DFT results

- La2Cu4AuGe3 (#115): DFT (r2SCAN) imaginary dielectric function ε_2 (interband only) at 3 eV 11, imaginary dielectric function ε_2 (interband only) at 5 eV 8.2
- LaNi2SbP (#129): DFT (r2SCAN) imaginary dielectric function ε_2 (interband only) at 3 eV 9.9, imaginary dielectric function ε_2 (interband only) at 5 eV 9.0
- TbIrGe (#62): DFT (r2SCAN) imaginary dielectric function ε_2 (interband only) at 3 eV 14, imaginary dielectric function ε_2 (interband only) at 5 eV 9.1
- Hf2GaAl3 (#166): DFT (r2SCAN) imaginary dielectric function ε_2 (interband only) at 3 eV 21, imaginary dielectric function ε_2 (interband only) at 5 eV 11
- La2Ni3IrGa4 (P-4m2): DFT (r2SCAN) imaginary dielectric function ε_2 (interband only) at 3 eV 10, imaginary dielectric function ε_2 (interband only) at 5 eV 7.0
- BaAg3Au2 (P6/mmm): DFT (r2SCAN) imaginary dielectric function ε_2 (interband only) at 3 eV 3.8, imaginary dielectric function ε_2 (interband only) at 5 eV 5.0
- Ni2RhPt (#123): DFT (r2SCAN) imaginary dielectric function ε_2 (interband only) at 3 eV 12, imaginary dielectric function ε_2 (interband only) at 5 eV 4.7
- NbRhP (Pnma): DFT (r2SCAN) imaginary dielectric function ε_2 (interband only) at 0.5 eV 42, imaginary dielectric function ε_2 (interband only) at 0.75 eV 29, imaginary dielectric function ε_2 (interband only) at 1 eV 24, imaginary dielectric function ε_2 (interband only) at 1.25 eV 23, imaginary dielectric function ε_2 (interband only) at 1.5 eV 25, imaginary dielectric function ε_2 (interband only) at 2 eV 25
- Ti5MoIr6 (#71): DFT (r2SCAN) imaginary dielectric function ε_2 (interband only) at 3 eV 26, imaginary dielectric function ε_2 (interband only) at 5 eV 15
- Sr2Ir3Ge (#166): DFT (r2SCAN) imaginary dielectric function ε_2 (interband only) at 3 eV 8.0, imaginary dielectric function ε_2 (interband only) at 5 eV 6.1
- Mg2NiGa (#194): DFT (r2SCAN) imaginary dielectric function ε_2 (interband only) at 0.5 eV 26, imaginary dielectric function ε_2 (interband only) at 0.75 eV 31, imaginary dielectric function ε_2 (interband only) at 1 eV 15, imaginary dielectric function ε_2 (interband only) at 1.25 eV 14, imaginary dielectric function ε_2 (interband only) at 1.5 eV 25, imaginary dielectric function ε_2 (interband only) at 2 eV 21
- FeRh2 (P-3m1): DFT (r2SCAN) imaginary dielectric function ε_2 (interband only) at 3 eV 15, imaginary dielectric function ε_2 (interband only) at 5 eV 5.5
- La6P3SeS2 (#12): r2SCAN+rVV10 imaginary dielectric function ε_2 (interband only) at 3 eV 5.1, imaginary dielectric function ε_2 (interband only) at 5 eV 7.2
- ScNiRuAl (Pmmm): DFT (r2SCAN) imaginary dielectric function ε_2 (interband only) at 3 eV 12, imaginary dielectric function ε_2 (interband only) at 5 eV 13
- BaIn2Bi2 (#194): r2SCAN+rVV10 imaginary dielectric function ε_2 (interband only) at 0.5 eV 4.4, imaginary dielectric function ε_2 (interband only) at 0.75 eV 4.1, imaginary dielectric function ε_2 (interband only) at 1 eV 5.6, imaginary dielectric function ε_2 (interband only) at 1.25 eV 6.8, imaginary dielectric function ε_2 (interband only) at 1.5 eV 9.0, imaginary dielectric function ε_2 (interband only) at 2 eV 16
- TlVF2 (#166): r2SCAN+U+rVV10 imaginary dielectric function ε_2 (interband only) at 3 eV 1.8, imaginary dielectric function ε_2 (interband only) at 5 eV 1.0
- BaCaMgIn (#216): DFT (r2SCAN) imaginary dielectric function ε_2 (interband only) at 3 eV 5.2, imaginary dielectric function ε_2 (interband only) at 5 eV 3.9
- SrMg4Au5 (#123): DFT (r2SCAN) imaginary dielectric function ε_2 (interband only) at 0.5 eV 50, imaginary dielectric function ε_2 (interband only) at 0.75 eV 40, imaginary dielectric function ε_2 (interband only) at 1 eV 39, imaginary dielectric function ε_2 (interband only) at 1.25 eV 34, imaginary dielectric function ε_2 (interband only) at 1.5 eV 19, imaginary dielectric function ε_2 (interband only) at 2 eV 18
- YAgZn4 (#191): DFT (r2SCAN) imaginary dielectric function ε_2 (interband only) at 0.5 eV 84, imaginary dielectric function ε_2 (interband only) at 0.75 eV 55, imaginary dielectric function ε_2 (interband only) at 1 eV 37, imaginary dielectric function ε_2 (interband only) at 1.25 eV 28, imaginary dielectric function ε_2 (interband only) at 1.5 eV 23, imaginary dielectric function ε_2 (interband only) at 2 eV 9.5
- TiAgZn4 (#123): DFT (r2SCAN) imaginary dielectric function ε_2 (interband only) at 3 eV 21, imaginary dielectric function ε_2 (interband only) at 5 eV 4.7
- Hf2NiN (#63): DFT (r2SCAN) imaginary dielectric function ε_2 (interband only) at 0.5 eV 68, imaginary dielectric function ε_2 (interband only) at 0.75 eV 39, imaginary dielectric function ε_2 (interband only) at 1 eV 26, imaginary dielectric function ε_2 (interband only) at 1.25 eV 22, imaginary dielectric function ε_2 (interband only) at 1.5 eV 17, imaginary dielectric function ε_2 (interband only) at 2 eV 17
- Sc3PdS (#63): DFT (r2SCAN) imaginary dielectric function ε_2 (interband only) at 3 eV 8.3, imaginary dielectric function ε_2 (interband only) at 5 eV 7.5
- TaNi4Ga3 (#166): DFT (r2SCAN) imaginary dielectric function ε_2 (interband only) at 3 eV 16, imaginary dielectric function ε_2 (interband only) at 5 eV 10
- Tl4PoSe5 (#87): r2SCAN+rVV10 imaginary dielectric function ε_2 (interband only) at 0.5 eV 58, imaginary dielectric function ε_2 (interband only) at 0.75 eV 27, imaginary dielectric function ε_2 (interband only) at 1 eV 19, imaginary dielectric function ε_2 (interband only) at 1.25 eV 13, imaginary dielectric function ε_2 (interband only) at 1.5 eV 18, imaginary dielectric function ε_2 (interband only) at 2 eV 27